Formula; Symmetry; Case; Functional; Remark; Cell volume per atom [Å³ per atom]
Al1 In1 Zn1; P4/nmm, tetragonal; -; GGA-PBEsol; -; 19
Co2PtNiAlSi; I212121; -; r²SCAN; -; 13
Ba3 Ca1 Se4; Cmmm, orthorhombic; -; r²SCAN; -; 34
KLi2Bi; Pmmn; -; PBEsol+D3(BJ); -; 26
K2SeI4; I4/mmm; -; r²SCAN; -; 44
F6 In1 Sb1; R3̄, rhombohedral; -; HSE; doubtful: it relaxed to a cell whose proportions differ from the given one's by over 8%; 19
Al6 Pt1; C2/m, monoclinic; -; HSE; -; 16
Ti2AlN; P63/mmc; -0.5% biaxial strain in the (0001) plane; HSE; -; 13
C3 Ir2 N1 Pt2 Sr4; Fmmm, orthorhombic; -; MACE-MPA-0 (machine-learned potential); -; 20
Li1 O2 Rb1 Zn1; I4̄m2, tetragonal; -; r²SCAN; -; 14
S1 Se3 Si2; Fmm2, orthorhombic; -; GGA-PBEsol; -; 20
Mg1 S1 Se1 Zn1; Pmm2, orthorhombic; +1% biaxial strain in the (001) plane; HSE; -; 23
Hf2 In1 W1; P4/mmm, tetragonal; -; GGA-PBEsol; -; 19
In3Al2P5; R3m; -; GFN1-xTB (tight binding); -; 24
Ca1 La1 Mg4; Immm, orthorhombic; -; PET-OMat-S (machine-learned potential); -; 29
Pb3 Se4 Sn2 Te1; R3m, rhombohedral; -; LDA; -; 27